Simulation summary

Compound & Space group & System & Functional & Remark & Result \\
\hline
orthorhombic Co3 Fe5 & Pmm2 & - & HSE06 hybrid DFT & - & DOS within ~0.2 eV of EF 0.328 states/eV per atom; DOS spin polarization near EF -36.98 %; largest local magnetic moment (spin contribution) 3.188 μB \\
orthorhombic Ba1 Ca1 S4 Sr2 & Cmmm & -3% (001) biaxial strain, out-of-plane dimension fixed & PBE0 & - & computed energy gap 3.79 eV \\
monoclinic Co1 Nb4 Pt3 Si4 & Pm & same cell size and shape as Nb₄CoPt₃Ge₄ & r2SCAN meta-GGA & - & DOS within ~0.4 eV of EF 0.569 states/eV per atom \\
tetragonal Al1 As4 B2 In1 & I4̄2m & - & WC & doubtful: it includes the strain energy of another functional's geometry & formation enthalpy 0.09 eV atom⁻¹ \\